DFT results

HgCd3Se4 (P-43m); PET-MAD-S 1.6 (machine-learned potential); mixing energy relative to CdSe and HgSe in the F-43m structure: 1.639 meV atom⁻¹